Task: estimate the r2SCAN+D3(BJ) result for ordered VI1.25Br0.75 (Cm) (remark: not the ground state).
Answer: magnetization M 1.00 Bohr magnetons per atom

Q: What does rVV10 give for ordered MnSe0.125Te0.875 (P3m1) (on the lattice of Zn8SeTe7)?
A: The magnetization M is 2.34 Bohr magnetons per atom.

Q: What does DFT-LDA give for AlCoIrTa (R3m) (-1% biaxial strain in the (110) plane)?
A: The magnetization M is 0.00 Bohr magnetons per atom.

Q: What does GGA-PBEsol give for InFeMn2 (F-43m) (on the lattice of Mn2FeAl) (remark: doubtful)?
A: The magnetization M is 0.29 Bohr magnetons per atom.

Task: estimate the rVV10 result for HfV2S2Se4 (P3m1).
Answer: magnetization M 0.23 Bohr magnetons per atom

Task: estimate the GGA-PBEsol result for Cu2PdFe (P4mm).
Answer: magnetization M 0.73 Bohr magnetons per atom

Task: estimate the MS-PBEl result for Co3Fe2Ge (P-3m1) (-3% uniaxial strain along [0001], other dimensions held).
Answer: magnetization M 1.76 Bohr magnetons per atom

Task: estimate the DFT-LDA result for NiPt2Mg (Cmmm) (+2.25% shear strain between [010] and [100]).
Answer: magnetization M 0.00 Bohr magnetons per atom